Calculated properties

| crystal | symmetry | functional | formation enthalpy [eV per atom] |
|---|---|---|---|
| Be2Ca3Cu2P4 | P-3m1 | PBEsol | -0.81 |